DFT results

| compound | space group | case | theory | remark | result |
|---|---|---|---|---|---|
| V2Sn | I4/mmm, No. 139 | - | DFT-r2SCAN | - | resistivity times mean free path, ρλ (in the basal plane) 13.19 10⁻¹⁶ Ω m²; resistivity times mean free path, ρλ (along c) 12.83 10⁻¹⁶ Ω m² |
| Ta3W2Ru | P4/mmm, No. 123 | - | DFT-PBEsol | - | resistivity times mean free path, ρλ (in the basal plane) 10.20 10⁻¹⁶ Ω m²; resistivity times mean free path, ρλ (along c) 12.29 10⁻¹⁶ Ω m²; Poisson's ratio (Hill average) 0.335; longitudinal speed of sound in a polycrystal 4.825 km/s; transverse speed of sound in a polycrystal 2.404 km/s; elastic Debye temperature 317.4 K |
| SrLa2Se3 | P-3m1, No. 164 | - | DFT-r2SCAN | doubtful | resistivity times mean free path, ρλ (in the basal plane) 23.18 10⁻¹⁶ Ω m² |
| NbN | R3m | - | DFT-r2SCAN | - | resistivity times mean free path, ρλ (in the basal plane) 12.61 10⁻¹⁶ Ω m²; resistivity times mean free path, ρλ (along c) 32.38 10⁻¹⁶ Ω m² |
| ScHf3Zr2 | P-62m | - | DFT-PBEsol | - | resistivity times mean free path, ρλ (in the basal plane) 18.33 10⁻¹⁶ Ω m²; resistivity times mean free path, ρλ (along c) 21.19 10⁻¹⁶ Ω m²; Poisson's ratio (Hill average) 0.269; longitudinal speed of sound in a polycrystal 4.224 km/s; transverse speed of sound in a polycrystal 2.374 km/s; elastic Debye temperature 280.6 K |
| CuAgSn | P4/nmm, No. 129 | - | DFT-PBEsol | - | resistivity times mean free path, ρλ (in the basal plane) 8.685 10⁻¹⁶ Ω m²; resistivity times mean free path, ρλ (along c) 11.47 10⁻¹⁶ Ω m²; Poisson's ratio (Hill average) 0.424; longitudinal speed of sound in a polycrystal 3.504 km/s; transverse speed of sound in a polycrystal 1.274 km/s; elastic Debye temperature 161.2 K |
| bcc tantalum | - | +2.4% [111] uniaxial strain | r²SCAN+SOC | - | resistivity times mean free path, ρλ (in the basal plane) 4.426 10⁻¹⁶ Ω m²; resistivity times mean free path, ρλ (along c) 4.298 10⁻¹⁶ Ω m²; energy relative to the unstrained cell 6.536 meV/atom; uniaxial stress, positive in tension 4.883 GPa |
| LaRu | P6_3/mmc, No. 194 | - | DFT-PBEsol | - | resistivity times mean free path, ρλ (in the basal plane) 27.63 10⁻¹⁶ Ω m²; resistivity times mean free path, ρλ (along c) 7.313 10⁻¹⁶ Ω m²; Poisson's ratio (Hill average) 0.380; longitudinal speed of sound in a polycrystal 3.959 km/s; transverse speed of sound in a polycrystal 1.740 km/s; elastic Debye temperature 201.2 K |